N on O's site in amorphous Ga-Zn oxide (Ga:Zn = 1:2) (at an O site originally bonded to Zn at 1.95 Å, Zn at 1.97 Å, Zn at 2.00 Å, Zn at 2.02 Å) was studied in r²SCAN (remark: a learned potential made the glass; not checked against measurements, and a related check on crystals missed; one site in one model), where its transition level (1-/1+) above Ev equals 0.74 eV.
A Zn atom (bonded to 5 O; 3.77 Å from the defect) at an O vacancy holding one H (charge +1; as H on metal; the missing O was bonded to 3 Ga; nearest metals Ga at 2.0 Å, Ga at 2.4 Å, Ga at 2.5 Å, Ga at 3.1 Å and Zn at 3.5 Å) in amorphous Ga-Zn-O with Ga:Zn = 5:1 was studied in HSE06 on r2SCAN geometries (remark: such values missed their lab check; a learned potential made the glass), where its ⁶⁷Zn quadrupole coupling constant (C_Q) equals -19.0 MHz.
the gas-phase dissociation Te(SiMe3)F → Te(SiMe3) + F was studied in ωB97M-V//ωB97X-D3(BJ) (remark: not checked against measurements), where its bond dissociation energy (BDE) at 0 K equals 3.40 eV.
an individual Au atom on an uncovered GaN(10-10) substrate was studied in GGA-PBEsol (remark: the same calculation in r2SCAN+rVV10 missed its lab check on metal adatoms), where its energy of adsorption from the free atom (negative for stable adsorption) equals -2.114 eV.
Within r²SCAN, an O atom (bonded to 1 In, 1 Ga and 1 Zn; 3.47 Å from the defect) at an O vacancy holding two H (charge +2; as one H on metal and a hydroxyl; the missing O was bonded to 3 In; nearest metals In at 1.8 Å, In at 2.3 Å, In at 2.3 Å, In at 3.2 Å and In at 3.6 Å) in amorphous In-Ga-Zn-O (In:Ga:Zn = 10:1:1) (remark: not checked against measurements; a learned potential made the glass; without the cell's charged background, about 0.2 eV higher per unit of positive charge; with the core hole its sign may differ) is found to have an O 1s XPS binding energy shift (initial-state approximation) referenced to the mean of all O sites in the defect-free film of 0.48 eV and an initial-state ΔBE(O 1s) vs. the same atom without the defect of 0.09 eV.
Within LAK on r2SCAN geometries, an O atom (bonded to 1 In, 1 Ga and 1 Zn; 2.56 Å from the defect) at interstitial H (charge -1; as a hydroxyl; nearest metals Ga at 2.6 Å, In at 2.7 Å, In at 2.7 Å, In at 2.9 Å and Zn at 3.0 Å) in amorphous InGaZnO4 of low density (5.24 g/cm³) (remark: such values missed their lab check; a learned potential made the glass; metals trap two of the electrons, and in HSE06 such forms are almost never as stable as charge +1; includes a lasting rearrangement of the glass) is found to have a ¹⁷O QCC (C_Q) of 4.31 MHz.
Within PBE0-D3(BJ) on r2SCAN+rVV10 geometries, one HCl molecule in amorphous SiCN:H with a hydrogen content of 21 at.% (simulation cell Si46N32C26H28) (most stable location in one simulation box, center-to-nearest-atom distance in undisturbed glass: 2.68 Å, shortest contact: H···N 1.68 Å) (remark: not checked against measurements; the glass is a bond-switching model; for the intact gas, which may also react with the glass) is found to have a solution energy (relative to the free gas, negative if bound) of -0.60 eV.
the gas-phase ion-pair formation e⁻ + SiHMe2Cl → SiHMe2⁺ + Cl⁻ + e⁻ was studied in PBE0-D3(BJ)//ωB97X-D3(BJ) (remark: not checked against measurements), where its thermochemical onset at 0 K equals 8.09 eV.
Within PBEsol on rescaled r2SCAN geometries, a free-standing wire, 0.83 nm across and running along [100], of elemental rhodium [No. 225] (15 atoms/cell) (remark: not checked against measurements) is found to have an E − E_bulk per atom at 0 K of 1.312 eV atom⁻¹ and a surface excess energy based on nominal area at 0 K of 3.21 J m-2.
Within PW6B95-D3(BJ)//ωB97X-D3(BJ), the product adduct in the gas-phase ligand-exchange reaction of RuCl2(CO)3 with AlH3 to give RuHCl(CO)3 and AlH2Cl (singlet state) (remark: not checked against measurements) is found to have a relative enthalpy ΔH at 298 K (isolated reactants taken as zero) of -355.4 kJ/mol.
A gain peak (mostly the O-H stretch of weakly hydrogen-bonded OH bonded to Si; the higher in wavenumber of 2 such) in the infrared difference spectrum (after less before, reacting groups only, field normal to the surface, 20 cm-1 line width) of the step O-H* + SiMe3Cl → O-SiMe2Cl* + CH4 on OH-terminated α-cristobalite SiO2(101) with 4.9 single Si-OH groups per nm² (cell area 1.6 nm²) was studied in r2SCAN+rVV10 (remark: such values missed their lab check in r2SCAN+rVV10; the product may have lower forms), where its harmonic wavenumber equals 3749 cm⁻¹.
The reaction O-H* + Hf(NMe2)4 → O-Hf(NMe2)3* + HNMe2 (Hf(NMe2)4 = tetrakis(dimethylamido)hafnium) at a full inhibitor layer of aniline (bound by aniline + OH* → C6H6N* + H2O; 3.9 per nm²), less one molecule per cell, on amorphous Ta2O5 surface with an OH density of 4.7 nm⁻² (1.27 nm² supercell, gas pressure 10 Pa) was studied in transition-state theory on r2SCAN+rVV10 (remark: not checked against measurements; from a constrained structure, not a true saddle; one patch of a glass that a learned potential made; the slab has a lower form; the top may be a constrained point on the way into the layer; with estimated vibrations), where its Ea(from adsorbed state, 250 °C) in the Arrhenius rate law equals 0.25 eV, its log10(ν / s⁻¹) of the reaction out of the adsorbed state at 250 °C equals 8.5, its base-10 logarithm of the unimolecular rate constant from the adsorbed state in s⁻¹ at 250 °C equals 6.1, its lg(k_rev/s⁻¹), T = 250 °C equals 1.8 and its log10 of the probability of reaction per gas-surface collision at 250 °C equals -6.5.
Within ωB97M-V/SMD//B3LYP-D4, the aqueous cleavage of the V-O bond of VO(OH)2-OVO(OH)2 (a cluster model of V2O5) by acid hydrolysis with H3O⁺ (3 further explicit waters, etchant at 1 mol/L, hydrolysis) (remark: this method missed its lab check; probably too high, as the hydronium must stay beside the bond; the metal has fewer neighbors than in many solids, so may react far more easily than its film; the metal may hold too few waters; ωB97M-V's barriers on metals are below measured ones; forms with a further bridge, which can be much lower, were left out) is found to have a gas-phase electronic component of the free-energy barrier at 25 °C of -30.2 kJ/mol, a continuum solvation contribution to ΔG‡ at 25 °C of 30.5 kJ/mol, a zero-point component ΔE_ZPE of the Gibbs activation energy at 25 °C of 10.2 kJ/mol, a thermal enthalpy term in the activation free energy at 25 °C of -4.9 kJ/mol and a −TΔS contribution to ΔG‡ at 25 °C of 66.0 kJ/mol.
Within optB88-vdW//rev-vdW-DF2, Al(CH3CH(CH2)CH3)(CH3)(ad) dissociation to Al(CH3)(ad) + CH3CH(CH2)CH3(ad) over Al3Ti(110) (Al termination) (remark: this method puts whole depositions too far uphill) is found to have a reaction energy for separately adsorbed reactants and products of 0.03 eV.
Within HISS, a three-coordinated Si dangling-bond site (all three neighbours Si) near the interface of HfO2/SiO2 on a Si(001) substrate (0.6 Å into the Si from interface 4, the lower (001) face of Si against SiO2, total charge 0, reaction: Si-F + H2O → Si-OH + HF) (remark: one path at one site in one model; not checked against measurements) is found to have an Ea,fwd of 1.43 eV, an activation energy for the reverse reaction, Ea,r of 1.09 eV and a reaction energy (negative = exothermic) of 0.34 eV.
Within transition-state theory on r2SCAN+rVV10, the etch step (*Si)2(*SiH)SiH + HCl(g) → (*Si)2SiHCl + *SiH2 (HCl breaking the Si-Si dimer bond; biaxially strained by +2%) on silicon (100) surface in the 2×1 reconstruction with one hydrogen atom at each end of every dimer (1.23 nm² surface cell) (remark: this method missed its lab check on barriers) is found to have a log10(r/s⁻¹) for barrier crossing per vacant site from the gas at 1 Torr and 25 °C of -16.4, a log10(r/s⁻¹) for barrier crossing per vacant site from the gas at 1 Torr and 250 °C of -8.0, a log10(r/s⁻¹) for barrier crossing per vacant site from the gas at 1 Torr and 600 °C of -3.4 and a log10 of the forward rate constant (s⁻¹) at 25 °C, starting from the adsorbed reactant of -10.2.
Within DD-r2SCAN, nitrogen substituting for oxygen (N_O) in β-gallium sesquioxide (4-coordinate O site, mean O–Ga bond length 2.01 Å, spin-only moments 1 μB (charge 0) and 0 μB (charge -1), charge 0 in a higher-lying local minimum) (remark: such values missed their lab check) is found to have a luminescence band width at 0 K for capture of an electron by the defect with charge 0 of 0.59 eV.
Within PBEsol on r2SCAN+rVV10 geometries, a freestanding Hf0.5Zr0.5O2 membrane with (100) faces and 6 cation layers, derived from the monoclinic P21/c polymorph (hafnium and zirconium occupying alternate planes, 1 H2O added to each face of the 27 Å² cell) (remark: not checked against measurements) is found to have a formation energy relative to monoclinic P21/c bulk and gas-phase H2O at 0 K of 190.9 meV per cation.
The band of the O-H stretch of OH bonded to two Al (the higher in wavenumber of 2 such; 2 modes per cell) at the reacting site before the step O-H* + HfCl4 → O-HfCl3* + HCl on hydroxylated α-Al2O3(0001) slab bearing 15.3 bridging OH per square nanometer of surface (cell area 1.4 nm²) was studied in rev-vdW-DF2 (remark: such values missed their lab check in r2SCAN+rVV10), where its harmonic vibrational frequency (intensity-weighted average) equals 3732 cm⁻¹.
The ligand transfer F* + AlCl(CH3)2 → CH3* + AlFCl(CH3), which hands CH3 to a top In atom (originally bonded to 6 F) on InF3(01-12) slab (1.17 nm² surface cell) was studied in r2SCAN+rVV10, where its r(C–In) for the newly formed bond, product equals 2.14 Å.
Within r2SCAN+rVV10, a surface Ti atom (bonded to 5 N, and to O of the adsorbate; 0.1 Å below the adsorbate-free surface's top heavy atom; one of 2 alike) beside reacted CF3COOH (split into C2F3O2 (on Ti) and H (on N)) on clean TiN(100) (θ = 0.86 nm⁻²) (remark: other products may be lower) is found to have a shortest Ti-N bond distance of 2.02 Å, a Ti-N bond length (max) of 2.26 Å and a Ti(surface)-O(adsorbate) bond distance of 2.16 Å.
One He atom in SiO2 (amorphous, Si:OH = 6:1, model formula Si36O75H6) (bottleneck of one cell, d(center–nearest atom) = 2.49 Å in the unperturbed host, guest–host d_min = 2.55 Å for He···O) was studied in r2SCAN+rVV10 (remark: the glass is a bond-switching model), where its distance covered in the barrier-crossing hop equals 3.5 Å, its maximum displacement of any glass atom between the initial and final states of the hop equals 0.1 Å, its energy barrier for that single jump from its higher-energy side at coarser settings equals 0.05 eV and its barrier height of that single hop above the lower of its two minima, at coarser numerical settings equals 0.10 eV.
the gas-phase reaction Ta(OH) → Ta + OH was studied in CCSD(T)//PBE0-D3(BJ) (remark: not checked against measurements; spin-orbit coupling is treated only roughly; a large T1 diagnostic; the program warned about an electronic state), where its BDE_298 equals 450.0 kJ/mol.
Within HSE06 on r2SCAN geometries, In2O3 (Ia-3) with Ge on 3.12% of the In sites (9.5×10²⁰ cm⁻³) (periodic array of neutral dopants, site beside 6 O, at the undoped r2SCAN lattice, site symmetry -3, no spin-orbit coupling) (remark: not checked against measurements; another form is close in energy, and other methods may prefer it) is found to have a carrier group velocity at the Fermi surface divided by that of the pristine host band, corrected for the array's zone folding of 1.01, an unfolded spectral weight at the Fermi level of 97 %, a Ge-projected weight of the band at EF of 2.5 % and a replaced-atom character of the undoped band at the Fermi surface of 1.7 %.